First-principles data

When the reaction O-H* + CoCp(CO)2 → O-Co(CO)2* + CpH (first ligand exchange) on hydroxylated α-Al2O3(0001), with 15.3 bridging OH per nm² (1.37 nm² cell) is calculated with r2SCAN+rVV10 (remark: other bonds change too), the ΔZPE of reaction (separated reactants → separated products) is -0.07 eV.

We ran r2SCAN+rVV10 on the reaction O-H* + O-Ga(OH)2* → (O)2Ga(OH)* + H2O (condensation; following O-H* + GaMe3 → O-GaMe2* + CH4 and then O-GaMe2* + H2O → O-GaMe(OH)* + CH4 and then O-GaMe(OH)* + H2O → O-Ga(OH)2* + CH4; the grafted Ga is bonded to one O and one OH of the surface) on hydroxyl-covered β-Ga$_{2}$O$_{3}$(010) surface bearing 5.8 terminal and 5.8 bridging OH groups nm⁻² (1.37 nm² surface cell) (remark: may be largely strain) and found that its zero-point energy correction to the reaction energy to the separated products is -0.12 eV.

We ran r2SCAN+rVV10 on the reaction O-H* + Sn(iPr)(NMe2)3 → O-Sn(iPr)(NMe2)2* + HNMe2 (first ligand exchange) on hydroxylated rutile SnO$_{2}$(110) with 4.7 terminal OH and 4.7 μ-OH per nm² (1.29 nm² surface cell) (remark: other bonds change too; sensitive to the slab's thickness) and found that its ΔZPE of reaction (separated reactants → separated products) is 0.03 eV.

We ran r2SCAN+rVV10 on the ligand transfer F* + Si(CH3)3(NMe2) → NMe2* + SiF(CH3)3, which hands NMe2 to the added Al atom (originally bonded to 5 F) on α-AlF$_{3}$(01$\bar{1}$2) + 1 AlF$_{3}$ (1.92 nm² surface cell) (remark: the product has a lower form) and found that its ΔZPE of reaction (separated reactants → separated products) is -0.02 eV.

When the reaction Zn(C2H5)2(g) → ZnC2H5* + C2H5* (dissociative adsorption; ZnC2H5 goes to the In rest atom and C2H5 to the In adatom) at an adatom and the nearest rest atom (bare In and bare In) on clean In-adatom InN(0001)-(2×2) surface (1.30 nm² surface cell) is calculated with r2SCAN+rVV10, the change in zero-point energy from the separated reactants to the product is 0.00 eV.

When the etch step (*Si)(*SiH)SiI2 + I(g) → (*Si)SiI3 + *SiH• (I• breaking the Si-Si chain bond; once the site has reacted with 1 HI) on Si(110), with one H on each top Si atom (1.25 nm² cell) is calculated with r2SCAN+rVV10 (remark: other bonds change too; without the halogen atom's spin-orbit coupling), the ΔE$_{ZPE}$ for the reaction, from isolated reactants to product is -0.01 eV.

We ran r2SCAN+rVV10 on the reaction C(CH3)3* → H* + CH2C(CH3)2(g) (β-hydride elimination; the group's β H atom goes to the In atom that bore the alkyl) at two bonded surface atoms (In-C(CH3)3 and bare Sb) on otherwise bare InSb(110) (1.80 nm² surface cell) and found that its zero-point energy correction to the reaction energy to the separated products is -0.16 eV.

We ran r2SCAN+rVV10 on the ligand transfer F* + SiHCl(CH3)2 → Cl* + SiHF(CH3)2, which hands Cl to a top Ga atom (originally bonded to 3 N and 3 F) on GaN(0001), with three F for every four top Ga atoms (1.40 nm² cell) (remark: other bonds change too; the polar slab has an unscreened field) and found that its ΔZPE of reaction (separated reactants → separated products) is 0.01 eV.

When the ligand transfer F* + AlCl(CH3)2 → Cl* + AlF(CH3)2, which hands Cl to a top Ga atom (originally bonded to 5 F; already with 1 Cl in place of as many F) on five-coordinate site of GaF$_{3}$(01$\bar{1}$2) (2.01 nm² surface cell) is calculated with r2SCAN+rVV10 (remark: other bonds change too; the ligand ends on another atom), the ΔZPE of reaction (separated reactants → separated products) is 0.00 eV.

We ran r2SCAN+rVV10 on the etch step CCl4(g) → CCl3 (on 3 Ni) + Cl (on 3 Ni), where the CCl3 is held only through its Cl, with no bond from its C to the surface (CCl4 breaking its C-Cl bond) on pristine Ni(111) surface (0.83 nm² surface cell) (remark: a far lower form of the product probably exists) and found that its ΔE$_{ZPE}$ for the reaction, from isolated reactants to product is -0.04 eV.

We ran r2SCAN+rVV10 on the reaction P-O + HBr → P-Br + H-O of one molecule with one P-O bond in borophosphosilicate glass with three B and two P to 14 Si (modelled as Si28B6P4O75) (at one 1.56 Å bond picked as typical, with the attacked P bonded to 4 O, and the leaving O to 1 P and 1 Si at an angle of 143° to the bond) (remark: the glass is a bond-switching model; other bonds change too; includes a lasting rearrangement of the glass) and found that its zero-point contribution to the energy of reaction (referenced to the isolated molecule and pristine glass) is 0.14 eV.

We ran r2SCAN+rVV10 on the reaction Hf-O + HBr → Hf-Br + H-O of one molecule with one Hf-O bond in HfSiO$_{4}$ in non-crystalline form (single typical site: bond length 2.02 Å, Hf under attack with 6 O neighbors, departing O with 3 Hf neighbors and angles to the bond of 113° and 147°) (remark: a learned potential made the glass; other bonds change too; the molecule splits at another bond first; the attacked bond doesn't fully break) and found that its zero-point contribution to the energy of reaction (referenced to the isolated molecule and pristine glass) is 0.17 eV.